First-principles data

Ca1 O6 Sr1 Ti2 (Pmm2, orthorhombic) | MACE-MPA-0 (machine-learned potential) | heat of formation: -3.3 eV atom⁻¹